Computed values

## TaRuCoZn in F4̄3m, (110) facet, 4.2 Å film
PBEsol results
remark: doubtful
density of states within about 0.2 eV of the Fermi level: 0.991 states/eV per atom

## BaZnIn₃ in I4mm
r2SCAN results
density of states within about 0.2 eV of the Fermi level: 0.342 states/eV per atom

## BaYCo₄P₄ in P4/mmm
r2SCAN results
density of states within about 0.2 eV of the Fermi level: 0.746 states/eV per atom
shear modulus (Hill average): 72.29 GPa
Young's modulus (Hill average): 180.0 GPa
elastic constant C11: 249.3 GPa
elastic constant C12: 62.44 GPa
elastic constant C13: 76.39 GPa

## Y₃RuAl₃Sn₂ in P6̄2m
HSE03 results
density of states within about 0.2 eV of the Fermi level: 0.247 states/eV per atom

## Tc₂P₃ in C2/m, (100) facet, 10.2 Å film
r2SCAN results
density of states within about 0.2 eV of the Fermi level: 0.505 states/eV per atom

## MgGa₂, film with its surfaces parallel to the (0001) planes, about 10 Å thick, with Sn for the outermost Ga
LDA (VWN) results
density of states within about 0.2 eV of the Fermi level: 0.410 states/eV per atom

## Y₃Ni₂CuAl₃, film with its surfaces parallel to the (101̄0) planes, about 12 Å thick (on the ordered crystal's own axes), with La for the outermost Y
LDA results
density of states within about 0.2 eV of the Fermi level: 0.773 states/eV per atom

## Nb₂Rh in I4/mcm, (101) facet, 6.0 Å film
PBEsol results
density of states within about 0.2 eV of the Fermi level: 1.071 states/eV per atom

## Ba₂MgSn₆ in P3̄m1, (112̄0) facet, 10.4 Å film
r2SCAN+D3(BJ)-ATM results
density of states within about 0.2 eV of the Fermi level: 0.411 states/eV per atom

## Rh
optB88-vdW results
density of states within about 0.2 eV of the Fermi level: 1.299 states/eV per atom
mean Fermi velocity: 6.175 10⁵ m/s

## MoPt₂ in Immm, (001) facet, 8.3 Å film
r2SCAN results
density of states within about 0.2 eV of the Fermi level: 0.875 states/eV per atom

## Y₄Rh₂Au in R3̄m, (101̄1) facet, 8.2 Å film
HSE06 results
density of states within about 0.2 eV of the Fermi level: 0.724 states/eV per atom

## Ta₂InSe₂S₂ in Imm2, (100) facet, 5.1 Å film
HSE06 results
density of states within about 0.2 eV of the Fermi level: 0.222 states/eV per atom

## PdSn₄ in P4/nbm, (101) facet, 8.5 Å film
PBEsol results
density of states within about 0.2 eV of the Fermi level: 0.383 states/eV per atom

## Zr₄CN₃ in P4/mmm, (110) facet, 11.5 Å film
HSE06 results
density of states within about 0.2 eV of the Fermi level: 0.299 states/eV per atom

## Y₂Cu₂O₅ in C2/m
OFR2 results
density of states within about 0.2 eV of the Fermi level: 0.295 states/eV per atom

## Y6Rh5Cu in Cmmm, (010) surface, 14.3 Å film
N12 results
density of states within about 0.2 eV of the Fermi level: 0.641 states/eV per atom

## BaLa₂Zn₃ in P4/mmm, (101) facet, 14.3 Å film
r2SCAN+SOC results
density of states within about 0.2 eV of the Fermi level: 0.937 states/eV per atom

## Cu₂GeS₃ in Imm2, (010) facet, 22.1 Å film
PBEsol results
density of states within about 0.2 eV of the Fermi level: 0.083 states/eV per atom

## CaIrGa₄ in Pmma, (001) facet, 20.7 Å film
r2SCAN+SOC results
density of states within about 0.2 eV of the Fermi level: 0.335 states/eV per atom

## Mn3Si4 in I4/mmm
HSEsol results
density of states within about 0.2 eV of the Fermi level: 0.208 states/eV per atom
spin polarisation near the Fermi level: -71.89 %
largest spin moment on one atom: 1.232 μB

## MgZrAg, film with its surfaces parallel to the (110) planes, about 12 Å thick (on the ordered crystal's own axes), with Cu for the outermost Ag
HSE06 results
density of states within about 0.2 eV of the Fermi level: 0.430 states/eV per atom
spin polarisation near the Fermi level: -17.44 %
largest spin moment on one atom: 0.479 μB

## MgPdGa in Pnma, (100) facet, 11.6 Å film
PBEsol results
density of states within about 0.2 eV of the Fermi level: 0.414 states/eV per atom

## Co5Pd in P-3m1, (10-10) surface, 8.8 Å film
HSE06 results
remark: doubtful: the cells may be in different spin or electronic states, so their differences needn't come from the stated change
density of states within about 0.2 eV of the Fermi level: 0.227 states/eV per atom
spin polarisation near the Fermi level: -9.01 %
largest spin moment on one atom: 2.363 μB